- tetragonal IrW (space group P4/mmm): r2SCAN mean Bader charge (W) 0.91 e, mean Bader charge (Ir) -0.91 e
- tetragonal ZnRh5Mn4 (space group P4/mmm): r2SCAN mean Bader charge (Mn) 0.82 e, mean Bader charge (Rh) -0.74 e, mean Bader charge (Zn) 0.42 e
- orthorhombic Ta2Sr2O7 (space group Cmcm): r2SCAN mean Bader charge (Sr) 1.66 e, mean Bader charge (Ta) 3.00 e, mean Bader charge (O) -1.33 e
- trigonal YbLi3Sb2 (space group P-3m1): r2SCAN mean Bader charge (Li) 0.86 e, mean Bader charge (Yb) 1.50 e, mean Bader charge (Sb) -2.04 e